DFT results

| compound | system | method | remark | net s spin on the atom (in its PAW sphere) [electrons] | net p spin on the atom (in its PAW sphere) [electrons] |
|---|---|---|---|---|---|
| amorphous In-Ga-O with In:Ga = 1:5 | O atom (neighbours Ga at 1.83 Å (which has 4 O), Ga at 1.90 Å (5 O), Ga at 1.94 Å (5 O); H at 2.26 Å; 2.26 Å from the defect) at interstitial H (charge 0; as H on metal; nearest metals Ga at 2.1 Å, Ga at 2.1 Å, Ga at 2.6 Å, Ga at 3.0 Å and Ga at 3.1 Å) | HSE06 on r2SCAN geometries | a learned potential made the glass; this form is never the stable one in HSE06 | 0.004 | 0.061 |